DFT results

We ran HISS on O-site N in amorphous Ga-Zn mixed oxide ([Ga]:[Zn] = 1:5) (where the host O had one 1.82 Å bond to Ga and three bonds to Zn of 1.96, 2.02 and 2.38 Å) (remark: a learned potential made the glass; not checked against measurements, and a related check on crystals missed; a single hole may be bound too weakly; one site in one model) and found that its effective electron–electron correlation energy U is 0.70 eV. When an isolated pair of neutral Ar and Ca atoms (lowest electronic state found, the interaction energy over the bare nuclei's repulsion) is calculated with scalar-relativistic r2SCAN (remark: not checked against measurements), the screening function Φ(R = 3 Å) is 0.000136, the screening function Φ(R = 3.25 Å) is 9.89e-05, the screening function Φ(R = 3.5 Å) is 6.99e-05, the screening function Φ(R = 3.75 Å) is 4.61e-05 and the screening function Φ(R = 4 Å) is 2.75e-05. We ran rev-vdW-DF2 on decomposition of adsorbed COOH to adsorbed CO and adsorbed OH on Al/Ni-terminated NiAl(110) (remark: this method missed its lab check) and found that its ETS − EIS, with the adsorbed reactant as initial state is 0.50 eV. When HfCl4 adsorbed on a full inhibitor layer of butylphosphonic acid (bound by BuPO3H2 + OH* → PC4H10O3* + H2O; 4.5 per nm²), less one molecule per cell, on hydroxylated m-ZrO2(-111) slab carrying 4.5 bridging OH per nm² (1.33 nm² supercell, gas pressure 10 Pa) is calculated with transition-state theory on ωB97M-V//r2SCAN+rVV10 (remark: not checked against measurements; a better pose may have been missed; the reference layer relaxed to a lower form; with estimated vibrations), the lg θeq for molecular adsorption at 250 °C, with no reactions considered is -8.5. When polar orthorhombic (Pca21) ZrO2 with S on 3.12% of the anion sites (supercell of Zr32O62S2, σij = 0 for all components) is calculated with DFT (PBEsol) (remark: not checked against measurements), the ε∞ (mean) is 5.79. When Al on Li's site in Al3Li [Pm-3m] is calculated with LAK + defect scattering theory (remark: not checked against measurements), the dρ_0/dc (c → 0) is 1.82 μΩ cm per at.%. When an isolated slab with 8 metal-atom layers built from bulk ferroelectric Pca21 HfO2 in the (101) orientation (polar axis: c, biaxial strain: -3%, adsorbates per 34 Å² cell: 1 OH⁻ (positive face) + 1 H⁺ (negative face)) is calculated with r2SCAN+rVV10 (remark: not checked against measurements), the avg. bond length (cation layer no. 1 from the +P surface) is 2.054 angstrom, the avg. bond length (cation layer no. 2 from the +P surface) is 2.138 angstrom, the avg. bond length (cation layer no. 3 from the +P surface) is 2.119 angstrom, the avg. bond length (cation layer no. 4 from the +P surface) is 2.109 angstrom, the avg. bond length (cation layer no. 5 from the +P surface) is 2.108 angstrom and the avg. bond length (cation layer no. 6 from the +P surface) is 2.109 angstrom. When a 4-layer stack of BN in Ab Ba Ac Ca stacking (sites lettered from the bottom, anions in capitals) is calculated with HSE06 on r2SCAN+rVV10 geometries (remark: not checked against measurements), the valence band maximum with respect to the top-side vacuum level, at 0.95 of the Γ→K distance is -6.508 eV, the layer-projected weight of the valence band maximum (VBM) on layer 1 from the bottom is 61 %, the layer-projected weight of the valence band maximum (VBM) on layer 2 from the bottom is 38 %, the layer-projected weight of the valence band maximum (VBM) on layer 3 from the bottom is 1 %, the layer-projected weight of the valence band maximum (VBM) on layer 4 from the bottom is 0.00 % and the energy of the conduction band bottom at M with the top-side vacuum level set to zero is -0.969 eV. When an O atom (bonded to 2 In and 1 Ga; to 2 In, 1 Ga and 1 Zn without the defect; 2.71 Å from the defect) at an O vacancy holding one H (charge -1; as H on metal; the missing O was bonded to 3 In and 1 Ga; nearest metals Ga at 1.6 Å, In at 2.2 Å, In at 2.4 Å, In at 2.5 Å and Ga at 3.4 Å) in amorphous InGaZnO_x (In/Ga/Zn molar ratio 2/1/2) is calculated with DFT (r2SCAN) (remark: not checked against measurements; a learned potential made the glass; it may ionize in a larger cell; metals trap two of the electrons, and in HSE06 such forms are almost never as stable as charge +1; includes a lasting rearrangement of the glass; without the cell's charged background, about 0.2 eV higher per unit of positive charge; with the core hole its sign may differ), the initial-state oxygen 1s core-electron binding energy minus its mean value in the film without defects is -0.05 eV and the initial-state O 1s core-level shift (CLS) from the same atom's binding energy in the pristine structure is -0.05 eV. We ran DD-RSH-CAM on nickel in an interstitial position in rock-salt magnesia (remark: a lower state may be missing; less sure for a partly filled d or f shell; the host's gap may be too wide; this method missed its lab check) and found that its E(+/2+) - E_VBM is 4.23 eV, its E_CBM - E(+/2+) is 4.30 eV, its E(0/+) - E_VBM is 6.77 eV and its E_CBM - E(0/+) is 1.76 eV. When the gas-phase ion-pair formation e⁻ + InBr3(NCMe) → InBr2(NCMe)⁺ + Br⁻ + e⁻ (NCMe: acetonitrile) is calculated with ωB97M-V//ωB97X-D3(BJ) (remark: not checked against measurements), the thermochemical threshold Eth(0 K) is 6.63 eV. We ran optB88-vdW//rev-vdW-DF2 on the ring-opening step cyclo[C(CH2CH3)(O)CHCHCHCHCH]* -> CH3CH2C(O)CHCHCHCHCH* on the Mo(110) surface (remark: not checked against measurements) and found that its reaction energy with each species adsorbed separately is -0.41 eV. When the elementary step Al(CH3)I* + * → Al(CH3)* + I* on θ-CuAl2(001) with Al termination is calculated with RPBE//rev-vdW-DF2, the ETS − EIS, with the adsorbed reactant as initial state is 0.24 eV. We ran optB88-vdW//r2SCAN+rVV10 on the reaction O-H* + AlMe3 → O-AlMe2* + CH4 (AlMe3 = trimethylaluminium) on Cu2O(100) with 5.6 bridging OH per nm² (a model of copper's native oxide) (1.43 nm² cell) (remark: not checked against measurements) and found that its reaction energy from the separated reactants to the adsorbed products is -2.33 eV, its reaction energy from the separated reactants to the separated products is -2.03 eV, its annealed-surface reaction energy, separated reactants to separated products is -2.28 eV and its by-product desorption energy is 0.29 eV. We ran CCSD(T)//ωB97X-D3(BJ) on the dissociative attachment process e + GeFI3 → F + GeI3⁻ in the gas phase (remark: not checked against measurements) and found that its thermochemical threshold Eth(0 K) is 1.09 eV. When the gas-phase ligand exchange Ni(CH2CHCH2)Cp + Al(CH3)2Cl → NiCpCl + Al(CH2CHCH2)(CH3)2 is calculated with ωB97M-V//ωB97X-D3(BJ) (remark: not checked against measurements), the ΔH of reaction at 298 K is 82.0 kJ mol⁻¹, the Gibbs free energy of the products relative to the reactants at 100 °C and 1 bar is 76.0 kJ mol⁻¹, the Gibbs free energy of the products relative to the reactants at 200 °C and 1 bar is 74.3 kJ mol⁻¹, the Gibbs free energy of the products relative to the reactants at 300 °C and 1 bar is 72.7 kJ mol⁻¹ and the Gibbs free energy of the products relative to the reactants at 400 °C and 1 bar is 71.1 kJ mol⁻¹.